Sn2Ca2Cs5Cl13 (I4mm)
functional: r2SCAN+rVV10
heat of formation: -2.20 eV per atom

Ru4SiP (Pmc21)
functional: r2SCAN
heat of formation: -0.43 eV per atom

PbZrF6 (Cmme)
functional: r2SCAN
heat of formation: -3.54 eV per atom

Cu4SrBaO4 (I-4m2)
functional: r2SCAN
heat of formation: -1.50 eV per atom